DFT results

[DFT (r2SCAN)] B6N (R-3m): max. atomic moment = 0.24 μ_B, saturation magnetization = 0.00 T, min(E_non-FM) − EFM = -30 meV per magnetic atom
[r2SCAN+rVV10] rhombohedral MgSb2I2 (R-3m, #166): mass per unit volume = 4.88 g cm⁻³, formation energy with respect to competing phases = 40 meV atom⁻¹, cohesive energy per atom = 2.76 eV atom⁻¹